First-principles data

[DFT-r2SCAN] silver rhodium tin sulfide AgRhSnS4 (Imma, No. 74): square root of the per-axis mean-square displacement (MSD) of Ag at 298 K = 0.118 angstrom, square root of the per-axis mean-square displacement (MSD) of Rh at 298 K = 0.069 angstrom, square root of the per-axis mean-square displacement (MSD) of Sn at 298 K = 0.086 angstrom, square root of the per-axis mean-square displacement (MSD) of S at 298 K = 0.083 angstrom
[r2SCAN+rVV10] Sr3BiP (Pnma): square root of the per-axis mean-square displacement (MSD) of Sr at 298 K = 0.133 angstrom, square root of the per-axis mean-square displacement (MSD) of Bi at 298 K = 0.134 angstrom, square root of the per-axis mean-square displacement (MSD) of P at 298 K = 0.105 angstrom
[DFT-r2SCAN] TiGe2 (P6222): square root of the per-axis mean-square displacement (MSD) of Ti at 298 K = 0.065 angstrom, square root of the per-axis mean-square displacement (MSD) of Ge at 298 K = 0.075 angstrom
[r2SCAN+U] Ga2MnO8Te (Cmmm, No. 65): square root of the per-axis mean-square displacement (MSD) of Mn at 298 K = 0.052 angstrom, square root of the per-axis mean-square displacement (MSD) of Ga at 298 K = 0.062 angstrom, square root of the per-axis mean-square displacement (MSD) of Te at 298 K = 0.048 angstrom, square root of the per-axis mean-square displacement (MSD) of O at 298 K = 0.069 angstrom
[DFT-r2SCAN] Cr2MnSSe3 (Cm, No. 8): square root of the per-axis mean-square displacement (MSD) of Mn at 298 K = 0.102 angstrom, square root of the per-axis mean-square displacement (MSD) of Cr at 298 K = 0.078 angstrom, square root of the per-axis mean-square displacement (MSD) of Se at 298 K = 0.082 angstrom, square root of the per-axis mean-square displacement (MSD) of S at 298 K = 0.083 angstrom
[r2SCAN+rVV10] cesium indium arsenide Cs6InAs3 (P2_1/m, No. 11): square root of the per-axis mean-square displacement (MSD) of Cs at 298 K = 0.173 angstrom, square root of the per-axis mean-square displacement (MSD) of In at 298 K = 0.126 angstrom, square root of the per-axis mean-square displacement (MSD) of As at 298 K = 0.152 angstrom
[DFT-r2SCAN] LiIn(CN2)2 (Pbcn): square root of the per-axis mean-square displacement (MSD) of Li at 298 K = 0.161 angstrom, square root of the per-axis mean-square displacement (MSD) of In at 298 K = 0.086 angstrom, square root of the per-axis mean-square displacement (MSD) of C at 298 K = 0.096 angstrom, square root of the per-axis mean-square displacement (MSD) of N at 298 K = 0.113 angstrom
[r2SCAN+rVV10] S3SeSnZr (Pmn2_1, No. 31): square root of the per-axis mean-square displacement (MSD) of Zr at 298 K = 0.133 angstrom, square root of the per-axis mean-square displacement (MSD) of Sn at 298 K = 0.130 angstrom, square root of the per-axis mean-square displacement (MSD) of Se at 298 K = 0.112 angstrom, square root of the per-axis mean-square displacement (MSD) of S at 298 K = 0.112 angstrom
[r2SCAN+rVV10] AlPSe4 (P-42c, No. 112): square root of the per-axis mean-square displacement (MSD) of Al at 298 K = 0.142 angstrom, square root of the per-axis mean-square displacement (MSD) of P at 298 K = 0.127 angstrom, square root of the per-axis mean-square displacement (MSD) of Se at 298 K = 0.151 angstrom
[DFT-r2SCAN] BBaCuLaO5 (P4bm, No. 100): square root of the per-axis mean-square displacement (MSD) of Ba at 298 K = 0.086 angstrom, square root of the per-axis mean-square displacement (MSD) of La at 298 K = 0.067 angstrom, square root of the per-axis mean-square displacement (MSD) of Cu at 298 K = 0.071 angstrom, square root of the per-axis mean-square displacement (MSD) of B at 298 K = 0.076 angstrom, square root of the per-axis mean-square displacement (MSD) of O at 298 K = 0.098 angstrom
[DFT-r2SCAN] PtGeSe (Pca21): square root of the per-axis mean-square displacement (MSD) of Pt at 298 K = 0.058 angstrom, square root of the per-axis mean-square displacement (MSD) of Ge at 298 K = 0.066 angstrom, square root of the per-axis mean-square displacement (MSD) of Se at 298 K = 0.064 angstrom
[DFT-r2SCAN] barium rhodium oxide Ba3Rh2O9 (R-3c, No. 167): square root of the per-axis mean-square displacement (MSD) of Ba at 298 K = 0.094 angstrom, square root of the per-axis mean-square displacement (MSD) of Rh at 298 K = 0.074 angstrom, square root of the per-axis mean-square displacement (MSD) of O at 298 K = 0.098 angstrom
[DFT-r2SCAN] KSScSe (R3m, No. 160): square root of the per-axis mean-square displacement (MSD) of K at 298 K = 0.120 angstrom, square root of the per-axis mean-square displacement (MSD) of Sc at 298 K = 0.091 angstrom, square root of the per-axis mean-square displacement (MSD) of Se at 298 K = 0.089 angstrom, square root of the per-axis mean-square displacement (MSD) of S at 298 K = 0.090 angstrom
[DFT-r2SCAN] Ta-Be compound TaBe3 (R-3m, No. 166): square root of the per-axis mean-square displacement (MSD) of Ta at 298 K = 0.049 angstrom, square root of the per-axis mean-square displacement (MSD) of Be at 298 K = 0.073 angstrom
[DFT-r2SCAN] Bi2GeO5 (Cmc2_1, No. 36): square root of the per-axis mean-square displacement (MSD) of Bi at 298 K = 0.088 angstrom, square root of the per-axis mean-square displacement (MSD) of Ge at 298 K = 0.074 angstrom, square root of the per-axis mean-square displacement (MSD) of O at 298 K = 0.108 angstrom
[r2SCAN+U] MoO5P (Cc, No. 9): square root of the per-axis mean-square displacement (MSD) of Mo at 298 K = 0.068 angstrom, square root of the per-axis mean-square displacement (MSD) of P at 298 K = 0.068 angstrom, square root of the per-axis mean-square displacement (MSD) of O at 298 K = 0.096 angstrom
[DFT-r2SCAN] lithium gallium chloride LiGaCl3 (Pnma, No. 62): square root of the per-axis mean-square displacement (MSD) of Li at 298 K = 0.218 angstrom, square root of the per-axis mean-square displacement (MSD) of Ga at 298 K = 0.132 angstrom, square root of the per-axis mean-square displacement (MSD) of Cl at 298 K = 0.154 angstrom
[DFT-r2SCAN] Ti-Au-In compound TiAuIn (F-43m, No. 216): square root of the per-axis mean-square displacement (MSD) of Ti at 298 K = 0.076 angstrom, square root of the per-axis mean-square displacement (MSD) of Au at 298 K = 0.076 angstrom, square root of the per-axis mean-square displacement (MSD) of In at 298 K = 0.081 angstrom
[DFT-r2SCAN] indium vanadate (InVO4) (Pnc2, No. 30): square root of the per-axis mean-square displacement (MSD) of In at 298 K = 0.069 angstrom, square root of the per-axis mean-square displacement (MSD) of V at 298 K = 0.071 angstrom, square root of the per-axis mean-square displacement (MSD) of O at 298 K = 0.086 angstrom
[DFT-r2SCAN] bismuth tin oxide Bi12SnO20 (I23, No. 197): square root of the per-axis mean-square displacement (MSD) of Bi at 298 K = 0.094 angstrom, square root of the per-axis mean-square displacement (MSD) of Sn at 298 K = 0.085 angstrom, square root of the per-axis mean-square displacement (MSD) of O at 298 K = 0.110 angstrom
[r2SCAN+rVV10] barium yttrium silver selenide BaYAgSe3 (Cmcm, No. 63): square root of the per-axis mean-square displacement (MSD) of Ag at 298 K = 0.122 angstrom, square root of the per-axis mean-square displacement (MSD) of Ba at 298 K = 0.114 angstrom, square root of the per-axis mean-square displacement (MSD) of Y at 298 K = 0.094 angstrom, square root of the per-axis mean-square displacement (MSD) of Se at 298 K = 0.099 angstrom
[DFT-r2SCAN] potassium scandium sulfide KScS2 (R-3m, No. 166): square root of the per-axis mean-square displacement (MSD) of K at 298 K = 0.116 angstrom, square root of the per-axis mean-square displacement (MSD) of Sc at 298 K = 0.087 angstrom, square root of the per-axis mean-square displacement (MSD) of S at 298 K = 0.087 angstrom
[r2SCAN+rVV10] Cl2H2Zn (P4_2/mmc, No. 131) (remark: At 298 K the displacement of H is too large for harmonic theory to hold): square root of the per-axis mean-square displacement (MSD) of Zn at 298 K = 0.179 angstrom, square root of the per-axis mean-square displacement (MSD) of H at 298 K = 0.406 angstrom, square root of the per-axis mean-square displacement (MSD) of Cl at 298 K = 0.184 angstrom
[r2SCAN+rVV10] ordered InSb0.5As0.5 (P-4m2, No. 115): square root of the per-axis mean-square displacement (MSD) of In at 298 K = 0.120 angstrom, square root of the per-axis mean-square displacement (MSD) of Sb at 298 K = 0.111 angstrom, square root of the per-axis mean-square displacement (MSD) of As at 298 K = 0.109 angstrom